Computed values

Within scalar-relativistic r2SCAN, a two-atom system of uncharged B and S in free space (lowest potential curve found, separated-atom asymptote set to zero) (remark: not checked against measurements) is found to have an interaction energy (1.3 Å apart) of -2.603 eV and an interaction energy (1.4 Å apart) of -4.830 eV. Within scalar-relativistic MP2, a two-atom system of uncharged Cd and Xe in free space (lowest potential curve found, separated-atom asymptote set to zero) (remark: not checked against measurements) is found to have an interaction energy (2.6 Å apart) of 1.243 eV, an interaction energy (2.8 Å apart) of 0.684 eV, an interaction energy (3 Å apart) of 0.359 eV, an interaction energy (3.25 Å apart) of 0.138 eV, an interaction energy (3.5 Å apart) of 0.031 eV and an interaction energy (3.75 Å apart) of -0.016 eV. a two-atom system of uncharged F and Sc in free space (lowest potential curve found, separated-atom asymptote set to zero) was studied in scalar-relativistic CCSD(T) (remark: not checked against measurements), where its interaction energy (0.4 Å apart) equals 865.8 eV, its interaction energy (0.45 Å apart) equals 642.7 eV, its interaction energy (0.5 Å apart) equals 472.9 eV, its interaction energy (0.6 Å apart) equals 254.2 eV, its interaction energy (0.7 Å apart) equals 140.6 eV and its interaction energy (0.8 Å apart) equals 81.12 eV. Within scalar-relativistic ωB97M-V, an isolated pair of neutral W and Os atoms (lowest electronic state found, relative to the separate atoms) (remark: not checked against measurements) is found to have an interaction energy (0.45 Å apart) of 7416.7 eV, an interaction energy (0.5 Å apart) of 5213.6 eV, an interaction energy (0.6 Å apart) of 2628.3 eV, an interaction energy (0.7 Å apart) of 1423.5 eV, an interaction energy (0.8 Å apart) of 805.3 eV and an interaction energy (0.9 Å apart) of 467.1 eV. Within scalar-relativistic LDA, a two-atom system of uncharged P and K in free space (lowest potential curve found, separated-atom asymptote set to zero) (remark: not checked against measurements) is found to have an interaction energy (0.45 Å apart) of 916.8 eV, an interaction energy (0.5 Å apart) of 685.1 eV, an interaction energy (0.6 Å apart) of 413.2 eV, an interaction energy (0.7 Å apart) of 270.9 eV, an interaction energy (0.8 Å apart) of 184.9 eV and an interaction energy (0.9 Å apart) of 124.4 eV. an isolated pair of neutral Pd and Cd atoms (lowest electronic state found, relative to the separate atoms) was studied in scalar-relativistic PBE0 (remark: not checked against measurements), where its interaction energy (0.8 Å apart) equals 602.3 eV, its interaction energy (0.9 Å apart) equals 374.0 eV, its interaction energy (1 Å apart) equals 241.4 eV, its interaction energy (1.1 Å apart) equals 157.8 eV, its interaction energy (1.2 Å apart) equals 103.5 eV and its interaction energy (1.3 Å apart) equals 68.01 eV. Within scalar-relativistic r2SCAN, an isolated pair of neutral Sc and Nb atoms (lowest electronic state found, relative to the separate atoms) (remark: not checked against measurements) is found to have an interaction energy (0.25 Å apart) of 9067.8 eV, an interaction energy (0.3 Å apart) of 6007.9 eV, an interaction energy (0.35 Å apart) of 4118.7 eV, an interaction energy (0.4 Å apart) of 2841.1 eV, an interaction energy (0.45 Å apart) of 2032.3 eV and an interaction energy (0.5 Å apart) of 1497.8 eV. Within scalar-relativistic r2SCAN, a two-atom system of uncharged I and Tl in free space (lowest potential curve found, separated-atom asymptote set to zero) (remark: not checked against measurements) is found to have an interaction energy (0.9 Å apart) of 587.2 eV, an interaction energy (1 Å apart) of 372.7 eV and an interaction energy (1.1 Å apart) of 238.6 eV. a two-atom system of uncharged Be and Mg in free space (lowest potential curve found, separated-atom asymptote set to zero) was studied in scalar-relativistic LDA (remark: not checked against measurements), where its interaction energy (0.25 Å apart) equals 780.3 eV, its interaction energy (0.3 Å apart) equals 556.4 eV, its interaction energy (0.35 Å apart) equals 410.9 eV, its interaction energy (0.4 Å apart) equals 305.3 eV, its interaction energy (0.45 Å apart) equals 228.1 eV and its interaction energy (0.5 Å apart) equals 171.8 eV. Within scalar-relativistic Hartree-Fock, an isolated pair of neutral Ag and Bi atoms (lowest electronic state found, relative to the separate atoms) (remark: not checked against measurements; lacks spin-orbit coupling, which matters here) is found to have an interaction energy (2 Å apart) of 4.891 eV, an interaction energy (2.2 Å apart) of 1.801 eV and an interaction energy (2.4 Å apart) of 0.426 eV. an isolated pair of neutral Li and Kr atoms (lowest electronic state found, relative to the separate atoms) was studied in scalar-relativistic LDA (remark: not checked against measurements), where its interaction energy (0.8 Å apart) equals 68.29 eV, its interaction energy (0.9 Å apart) equals 47.26 eV, its interaction energy (1 Å apart) equals 33.10 eV, its interaction energy (1.1 Å apart) equals 23.09 eV, its interaction energy (1.2 Å apart) equals 15.96 eV and its interaction energy (1.3 Å apart) equals 10.92 eV. Within scalar-relativistic PBE0, an isolated pair of neutral Fe and Nb atoms (lowest electronic state found, relative to the separate atoms) (remark: not checked against measurements) is found to have an interaction energy (0.6 Å apart) of 962.5 eV, an interaction energy (0.7 Å apart) of 525.2 eV, an interaction energy (0.8 Å apart) of 288.1 eV, an interaction energy (0.9 Å apart) of 162.8 eV, an interaction energy (1 Å apart) of 93.80 eV and an interaction energy (1.1 Å apart) of 54.00 eV.